the aqueous cleavage of the Si-N bond of SiF3-N(SiH3)2 (a cluster model of silicon nitride) by water (helped by HF), 3 further explicit waters, etchant at 1 mol/L, associative path | LC-ωPBE-D3(BJ)/SMD//B3LYP-D4 (remark: this method missed its lab check) | Gibbs energy of the fourth intermediate relative to the separated reactants (adduct, 25 °C): -15.9 kJ/mol | Gibbs energy of the fifth transition state relative to the separated reactants (Si-F breaks and 2 H transfers, 25 °C): 42.3 kJ/mol | Gibbs energy of the fifth intermediate relative to the separated reactants (adduct, 25 °C): 16.3 kJ/mol | Gibbs energy of the sixth transition state relative to the separated reactants (Si-N breaks, 25 °C): 21.6 kJ/mol | Gibbs energy of the product complex relative to the separated reactants (25 °C): -12.5 kJ/mol
B-Ta2O5 (space group C2/c), Pt on Ta's site, in the growth that favours it most, with chemical potentials relative to the elements of 0 eV for Pt and -8.07 eV for Ta | r²SCAN with HSE06 band edges (remark: not checked against measurements) | formation energy with Fermi level in mid gap: 1.39 eV
the gas-phase dissociative ionization e⁻ + Si(allyl)H3 → Si(allyl)H2⁺ + H + 2 e⁻ | CCSD(T)//ωB97X-D3(BJ) (remark: not checked against measurements) | thermochemical threshold energy at 0 K: 10.45 eV
thermal ALD of Ir on Ir(211) from IrCp(CO)2, then O2, then H2, doses: 10 Pa for 2 s then 100 Pa for 10 s then 100 Pa for 10 s, with 5 s purges | a mean-field microkinetic model on rev-vdW-DF2 (worse than guessing on published processes) (remark: this model missed its lab check; every site acts as a step edge in the model; the precursor already loosens a ligand as it lands; the model has no sink for the precursor's carbon, so any that stays limits growth; by-products leave only because the model's crowding weakens their binding; self-limited growth) | net Ir growth per cycle (100 °C): 0.86 atoms/nm² | net Ir growth per cycle (200 °C): 1.5 atoms/nm² | net Ir growth per cycle (300 °C): 13 atoms/nm²
two-atom system of uncharged Rb and Au in free space, lowest electronic state obtained, classical binary collision, repulsive part of the potential only, energy in the centre-of-mass frame | scalar-relativistic ωB97M-V (remark: not checked against measurements) | momentum-transfer cross section (at 100 eV): 5.17 Å² | momentum-transfer cross section (at 300 eV): 3.36 Å² | momentum-transfer cross section (at 1000 eV): 1.94 Å² | momentum-transfer cross section (at 3000 eV): 1.06 Å²
(100) facet of HfF4, reaction Hf* + 4 F* + 4 SiI4(g) → Hf vacancy + HfI4(g) + 4 SiFI3(g) at a top Hf atom (originally bonded to 6 F), A = 1.52 nm² per surface cell | HSE06-D3(BJ)//r²SCAN+rVV10 (remark: r2SCAN+rVV10 missed its lab check on which materials etch) | overall reaction energy per atom removed: 2.56 eV
two-atom system of uncharged V and Bi in free space, lowest electronic state obtained, classical binary collision, repulsive part of the potential only, vanadium on bismuth at rest, incident energy in the lab frame | scalar-relativistic r²SCAN (remark: not checked against measurements) | nuclear stopping cross section (at 124 eV): 197 eV Å² | nuclear stopping cross section (at 373 eV): 364 eV Å² | nuclear stopping cross section (at 1244 eV): 651 eV Å² | nuclear stopping cross section (at 3731 eV): 1050 eV Å²
amorphous mixed oxide of indium, gallium and zinc in the atomic proportions 3:1:2, O atom (bonded to 3 In and 1 Zn; 3.35 Å from the defect) (the lower in coupling of 2 such) at interstitial H (charge -1; as a hydroxyl; nearest metals Zn at 2.4 Å, Zn at 2.4 Å, Zn at 2.5 Å, In at 2.8 Å and In at 2.9 Å) | r²SCAN (remark: such values missed their lab check; a learned potential made the glass; metals trap two of the electrons, and in HSE06 such forms are almost never as stable as charge +1) | quadrupole coupling C_Q of ¹⁷O: -2.92 MHz | field-gradient asymmetry η: 0.67
pristine RuAl (110) facet, F atom (bonded to W, and to Al of the surface; F-W 2.18 Å, F-surface Al 1.86 Å; one of 2 alike) of intact adsorbed WF6, coverage = 1.00/nm2 | r²SCAN on r²SCAN+rVV10 geometries (remark: partly dissociated, with a bond stretched by over 18%; at best metastable, as a reacted form is lower) | Bader charge of F (ground state): -0.81 e | Bader charge of F (with the core hole, counting its charge): -0.10 e | adsorbate's gain of Bader electrons with the core hole (which overstates the charge transfer): 0.48
Pd(CO)4⁺ → CO⁺ + Pd(CO)3 (gas phase) | ωB97M-V//ωB97X-D3(BJ) (remark: not checked against measurements) | dissociation energy at 0 K: 6.61 eV
surface reaction AlHCl_ads → AlH_ads + Cl_ads on single-crystal Ru(0001) | rev-vdW-DF2 (remark: this method missed its lab check) | activation barrier from the adsorbed reactant: 0.62 eV
two-atom system of uncharged H and Al in free space, lowest electronic state obtained, classical binary collision, repulsive part of the potential only, energy in the centre-of-mass frame | scalar-relativistic LDA (remark: not checked against measurements) | momentum-transfer cross section (at 100 eV): 0.636 Å² | momentum-transfer cross section (at 300 eV): 0.225 Å² | momentum-transfer cross section (at 1000 eV): 0.0631 Å²
Cu2O(100) with 5.6 bridging OH per nm² (a model of copper's native oxide), reaction O-H* + Mo(C6H6)2 → O-Mo(C6H6)(C6H6·H)*, 1.43 nm² cell | r²SCAN+rVV10 (remark: not checked against measurements; a structure isn't fully relaxed) | reaction energy (from the separated reactants to the adsorbed products): -0.23 eV
β-gallia (space group C2/m, monoclinic), N_i, charge +1, spin 1, about Cs symmetry, nucleus: O with 1 N at 1.22 Å and 1 Ga at 2.01 Å, 1.22 Å from the atom with the most spin | DD-PBE0 on HSE06 geometries | isotropic ¹⁷O hyperfine coupling a: -32.4 MHz | axial ¹⁷O hyperfine coupling b (A∥ = a + 2b): 30.0 MHz | quadrupole coupling eQVzz/h of ¹⁷O: -6.24 MHz | net spin on the atom (in its Voronoi cell): 0.636 electrons
freestanding (001)-oriented ZrO2 thin film 12 cation layers thick, cut from the ferroelectric orthorhombic Pca2_1 phase, polarized along c, with F⁻ adsorbates on the positive surface and fluorine substituted for oxygen on the negative, each at a coverage of 1 per 27 Å² | r²SCAN+rVV10 (remark: not checked against measurements) | polar displacement in the film's middle as a share of the bulk's (along the bulk's direction): 108 % | polar displacement of the cations relative to the anions in the film's middle (in-plane magnitude): 0.003 Å | polar displacement of the cations relative to the anions in the film's middle (toward the positive face): 0.313 Å
Al2IrLi (space group Fm-3m, cubic) | TASK (remark: not checked against measurements) | ballistic conductance per area (across the (001) plane): 0.885 ×10¹⁵ S/m² | ballistic conductance per area (across the (110) plane): 0.882 ×10¹⁵ S/m² | ballistic conductance per area (across the (111) plane): 0.874 ×10¹⁵ S/m² | ballistic conductance per area (mean over all planes): 0.885 ×10¹⁵ S/m²
dehydrated a-SiO2 surface carrying free OH groups (1.4 per nm²) alongside strained, exposed Si atoms, surface O atom (bonded to Si, and to C of the adsorbate; 1.6 Å below the adsorbate-free surface's top heavy atom) beside reacted 3-hexyne (inserted into a surface Si-O bond), coverage = 0.69/nm2 | HSE06 ΔSCF on r²SCAN+rVV10 geometries (remark: its lab check passed, but had no case like this; one small patch, and a learned potential made the glass; the surface is metastable, as it has a lower form; other products may be lower) | core-level O 1s binding energy (from the vacuum level of the adsorbate-free surface, calibrated to one measured line): 538.17 eV | core-level O 1s binding-energy shift (relative to the substrate's own line): 0.01 eV
Janus WSSe (S-W-Se from bottom to top) on monolayer WSe2 with AbA CaC stacking, site letters run upward, cations lowercase and anions uppercase, layers constrained to equal in-plane lattice constants | HSE06-D3(BJ) on r²SCAN+rVV10 geometries (remark: not checked against measurements) | electrostatic potential step (vacuum above minus below): 743.0 mV
clean Pd(110) surface after uptake of 7.0 Cl atoms/nm², reaction Cl(g) → Cl(surface), A = 0.86 nm² per surface cell | RPBE//r²SCAN+rVV10 (remark: r2SCAN+rVV10 missed its lab check; its electronic state is in doubt; r2SCAN+rVV10's magnetism here may be an artefact) | mean reaction energy (from zero up to this coverage): -2.51 eV
In substitutional at the Mo site of freestanding single-layer 2H-MoS2 | HSE06 (remark: not checked against measurements) | formation energy when neutral (from solid In and bcc Mo): 5.67 eV
amorphous mixed oxide of indium, gallium and zinc in the atomic proportions 10:1:1, O atom (bonded to 3 In and 1 Zn; 3.44 Å from the defect) at interstitial H (charge +1; as a hydroxyl; nearest metals Zn at 2.2 Å, In at 2.6 Å, In at 2.7 Å, In at 2.8 Å and In at 2.9 Å) | r²SCAN (remark: such values missed their lab check; a learned potential made the glass) | quadrupole coupling C_Q of ¹⁷O: 2.34 MHz | field-gradient asymmetry η: 0.64
thermal atomic layer deposition of RhSi from Rh(CH2CHCH2)(CO)2 and then SiH3Cl on the silicon-terminated RhSi(011) surface (MnP structure, b < a < c), doses: 10 Pa for 2 s then 100 Pa for 10 s, with 5 s purges | a mean-field microkinetic model on RPBE//rev-vdW-DF2 (worse than guessing on published processes) (remark: this model missed its lab check; growth from the precursor alone may be false; the model has no sink for the precursor's carbon, so any that stays limits growth; some by-products' volatility is assumed; self-limited growth, off the film's composition, with solid C favoured; not yet steady) | net Rh growth per cycle (200 °C): 0.16 atoms/nm² | net Si growth per cycle (200 °C): 0.0085 atoms/nm²
dual cation-doped m-ZrO2 (P21/c) with Gd on 6.25% and Sc on 6.25% of cation sites and charge-compensating vacancies on 3.12% of O sites, zero stress, one Zr28Gd2Sc2O62 special quasirandom structure (SQS) | r²SCAN+rVV10 | density: 5.787 g/cm³ | effective polar phonon frequency: 340 cm-1
surface-hydroxylated (0001) α-Al2O3 (areal density of bridging OH = 15.3 nm⁻²), C atom (in C2H6Al; bonded to 3 H and Al; C-Al 1.99 Å) of the adsorbed product of the step O-SiMe3* + Al2Me6 → O-Al2Me5* + SiMe4 (earlier: SiMe3(NMe2) binds at O-H and loses NMe2 as HNMe2), coverage = 0.73/nm2 | r²SCAN on r²SCAN+rVV10 geometries (remark: the product may have lower forms) | Bader charge of C (ground state): -0.70 e | Bader charge of C (with the core hole, counting its charge): -1.35 e | adsorbate's gain of Bader electrons with the core hole (which overstates the charge transfer): 0.10
interstitial O in amorphous In-Ga-Zn oxide (In:Ga:Zn = 5:1:3), at a site where it rests at charge 0 as a peroxide ion, with O bonded to In at 2.15 Å, In at 2.15 Å, Ga at 2.33 Å, and O bonded to Ga at 1.91 Å, In at 2.51 Å | HISS (remark: a learned potential made the glass; not checked against measurements, and a related check on crystals missed; a single hole may be bound too weakly; one site in one model) | transition level below conduction band (0/-1): 0.80 eV | transition level below conduction band (-1/-2): 1.49 eV | transition level above valence band (0/-1): 2.32 eV | transition level above valence band (-1/-2): 1.64 eV
gallium(III) arsenide, As_Ga, charge +1, spin 1/2, about Td symmetry, nucleus: Ga with 4 As at 2.45 to 2.46 Å, 4.63 Å from the atom with the most spin, mean of 12 alike | r²SCAN on HSE06 geometries | net spin on the atom (in its Voronoi cell): 0.000 electrons
free-standing GaS monolayer with an Sb adatom | r²SCAN+rVV10 (remark: such values missed their lab check) | transition level above valence band (0/-1): 2.82 eV | transition level below conduction band (0/-1): -0.01 eV | transition level relative to the vacuum level (0/-1): -3.68 eV
orthorhombic Hf0.5Zr0.5O2 between W(001) electrodes with 6.0 more O per nm², Zr atom (bonded to 7 O at 1.99 to 2.52 Å; 3.1 Å into the orthorhombic Hf0.5Zr0.5O2 from the electrode's outer plane that the polarization points towards) in a stack | LAK ΔSCF on r²SCAN geometries (remark: atoms' shifts narrowly missed their lab check; one small model of the interface; the stack has a lower, rebuilt form; a final state screened by an electron from the metal, up to 1 eV under the poorly screened one; the oxide's binding energies are probably too high) | difference of the Zr 3d binding energy from that of gaseous ZrF4 (the solid's counted from the Fermi level, and the gas's from the vacuum level): -9.34 eV
gas-phase dissociative electron attachment e⁻ + isoprene → CH3C(CH2)CCH2 + H⁻, parent molecule: 2-methyl-1,3-butadiene | PBE0-D3(BJ)//ωB97X-D3(BJ) (remark: not checked against measurements) | thermochemical threshold energy at 0 K: 3.49 eV
gas-phase silylation reaction RhCl(PF3)2 + Si2H6 → Rh(SiH3)(PF3)2 + SiH3Cl | PBE0-D3(BJ)//ωB97X-D3(BJ) (remark: not checked against measurements; a far lower saddle may exist) | transition-state enthalpy at 298 K (relative to the separated reactants, singlet path, step 1 of 2): -93.4 kJ/mol
intermediate in the aqueous cleavage of the Si-H bond of Si(GeH3)2F-H (a cluster model of SiGe) by OH⁻, 3 further explicit waters, etchant at 1 mol/L, associative path; at this point: adduct | ωB97M-V/SMD//B3LYP-D4 | Si-H Wiberg bond order (bond to the leaving group): 0.86 | intrinsic atomic orbital charge on the central Si: 1.00 e | intrinsic atomic orbital charge on the leaving H: -0.20 e | Si-O Wiberg bond order (new bond): 0.67
gas-phase reaction SiH2Br2 → SiHBr + HBr | transition-state theory on r²SCAN-D4//ωB97M-V (remark: not checked against measurements; the saddle lies below the separated products) | log10 of the high-pressure rate constant in s⁻¹ (200 °C): -13.7 | log10 of the high-pressure rate constant in s⁻¹ (300 °C): -8.8 | log10 of the high-pressure rate constant in s⁻¹ (400 °C): -5.3